Calculations on a surface Ir atom (bonded to 9 Ir, and to N of the adsorbate; 0.2 Å above the adsorbate-free surface's top heavy atom; one of 2 alike) beside intact adsorbed Ta(NMe2)5 on pristine iridium (111) substrate (coverage 0.98 × 10¹⁴ cm⁻²) with RPBE ΔSCF on r²SCAN+rVV10 geometries (remark: its lab check passed, but had no case like this; partly dissociated, with a bond stretched by over 18%) yield a core-level Ir 4f7/2 binding energy (from the Fermi level, calibrated to one measured line) of 60.61 eV and a core-level Ir 4f7/2 binding-energy shift (relative to the substrate's own line) of -0.20 eV.